Task: estimate the r2SCAN+rVV10 result for a 2D sheet of WSe<sub>2</sub>.
Answer: electron band mass 0.32 m_0

Task: estimate the PBE+D3(BJ) result for AlB5P6 (Amm2) (at 3 GPa).
Answer: unit-cell parameter a 6.359 Å, b-axis lattice constant 3.256 Å, c lattice constant 17.44 Å, theoretical density 2.455 g/cm3, mean nearest-neighbour distance 1.873 Å and shortest B–neighbor distance in the first coordination shell 1.776 Å

Q: What does DFT (PBEsol) give for Zr<sub>6</sub>NiTe<sub>2</sub> (P-62m, hexagonal) (+3.6% biaxial strain in the (0001) plane)?
A: The density of electronic states g(E) within roughly 0.2 eV on either side of the Fermi level is 0.728 states/eV per atom, the E<sub>strain</sub> is 33.95 meV atom⁻¹ and the avg. in-plane stress (+ = tension) is 6.852 GPa.

Task: estimate the PET-OMAD-S (machine-learned potential) result for In<sub>2</sub>GaP<sub>3</sub> (Imm2, orthorhombic) (-1.6% uniaxial strain along [010]) (remark: without LO-TO splitting).
Answer: highest-frequency Γ mode without LO–TO splitting 361 1/cm

As measured, unstrained MnGeO3 (orthopyroxene (enstatite type), Pbca) has an ordered moment of 4.27 μB (for Mn, 4.2 K, first Mn sublattice, neutron diffraction).
Q: What does DFT-LDA give for MnGeO<sub>3</sub> (R3c, rhombohedral) (-1.2% biaxial strain in the (0001) plane)?
A: The largest on-site spin moment is 4.684 μB.

Q: What does DFT (PBE) give for Hf<sub>2</sub>CoPt<sub>2</sub>Si<sub>4</sub> (Imm2, orthorhombic)?
A: The theoretical density is 9.891 g/cm3, the mean nearest-neighbour distance is 2.454 Å, the unit-cell parameter a is 3.866 Å, the b-axis lattice constant is 6.704 Å, the c lattice constant is 11.90 Å and the mean first-shell distance ⟨R⟩ for the Pt site is 2.660 Å.

Task: estimate the PBE+D3(BJ) result for ordered Sn<sub>0.5</sub>Ge<sub>0.5</sub>Se<sub>2</sub> (P2/m, monoclinic) (-1% uniaxial strain along [001]).
Answer: unit-cell parameter a 5.957 Å, b-axis lattice constant 3.730 Å, c lattice constant 6.401 Å, theoretical density 5.922 g/cm3, mean nearest-neighbour distance 2.611 Å and shortest Ge–neighbor distance in the first coordination shell 2.591 Å

Measurements on unstrained Fe0.8Ni0.2 (alloy) find a saturation moment per atom of 2.22 μB.
Q: What does DFT (PBEsol) give for Fe<sub>4</sub>Ni (Fmmm, orthorhombic) (+1% biaxial strain in the (001) plane)?
A: The net magnetization is 1.9 Bohr magnetons per atom.

Task: estimate the DFT (PBEsol) result for TaNbTiN<sub>3</sub> (P-62c, hexagonal).
Answer: ΔH<sub>f</sub> -1.5 eV/atom

Task: estimate the DFT (PBE) result for orthorhombic K<sub>3</sub>SbS<sub>4</sub> (-1% biaxial strain in the (001) plane).
Answer: distance from sulfur to the furthest atom in its first coordination sphere 2.376 Å and perpendicular strain ε<sub>⊥</sub> along the (001) normal 0.426 %

Q: What does DFT-LDA give for Li<sub>13</sub>Ge<sub>5</sub> (P-3m1, trigonal)?
A: The V/N is 14 Å^3/atom.

Q: What does optB88-vdW give for a 2D sheet of CoCrS<sub>2</sub>I<sub>2</sub>?
A: The ΔH<sub>f</sub> is -0.6 eV/atom.

Q: What does DFT (PBE) give for Y2Co3Ge5 (C2/c)?
A: The largest on-site spin moment is 0.510 μB.

Q: What does GLLB-SC give for ordered Sc<sub>0.75</sub>In<sub>0.25</sub>N (Cmmm, orthorhombic) (+1.2% biaxial strain in the (001) plane)?
A: The electron band mass is 0.41 m_0.

Experiment gives SiC (phase not stated) a formation enthalpy of -65.3 kJ/mol, or -0.338 eV/atom (298 K, marked uncertain).
Q: What does PET-OMAD-S (machine-learned potential) give for 27R-SiC?
A: The ΔH<sub>f</sub> is -0.3 eV/atom.

Task: estimate the DFT (PBEsol) result for NbMoN<sub>2</sub> (P3m1, trigonal) (at 8 GPa).
Answer: V/N 12 Å^3/atom

Task: estimate the rigid-ion Morse (force field) result for TiSiO<sub>4</sub> (Cmmm, orthorhombic) (-2% biaxial strain in the (001) plane).
Answer: E<sub>strain</sub> 11.20 meV atom⁻¹ and avg. in-plane stress (+ = tension) -9.940 GPa

Task: estimate the DFT (PBE) result for GaAlNP (Pmm2).
Answer: V/N 16 Å^3/atom

Q: What does DFT (PBEsol) give for a 2D sheet of ZrNCl (+1.5% uniaxial strain in its plane, at right angles to a shortest lattice vector, other dimensions held)?
A: The E<sub>strain</sub> is 1.710 meV atom⁻¹ and the σ<sub>2D</sub> (uniaxial, tensile positive) is 2.235 N/m.

Q: What does CHGNet 0.3.0 (machine-learned potential) give for K2La2V3O10 (I4/mmm)?
A: The incompressibility is 70 GPa.

Q: What does PET-OMAD-S (machine-learned potential) give for Li<sub>7</sub>SbO<sub>6</sub> (R3, rhombohedral)?
A: The single-crystal elastic constant C44 is 69.17 GPa, the Poisson's ratio from the Hill-averaged bulk and shear moduli is 0.230, the longitudinal wave velocity of the polycrystalline aggregate is 7.098 km/s, the shear sound speed (polycrystalline) is 4.201 km/s and the θ<sub>D</sub> from the mean sound velocity is 660.0 K.

Task: estimate the GW (G₀W₀@PBE) result for KSnAs (P6<sub>3</sub>mc, hexagonal).
Answer: calculated direct gap E<sub>g</sub>,dir 0.572 eV

Experimentally, Ag0.5Au0.5 (alloy, Fm-3m) has a formation enthalpy of -0.95 kcal/mol (solid solution).
Q: What does PET-OMat-S (machine-learned potential) give for AuAg (Fd-3m, cubic)?
A: The ΔH<sub>f</sub> is -0.1 eV/atom.

Task: estimate the HSE06 hybrid DFT result for Hf<sub>2</sub>GeSiSe<sub>2</sub> (P-4m2, tetragonal) (on the lattice of Hf2GeSiTe2).
Answer: calculated band gap E<sub>g</sub> 0.0 eV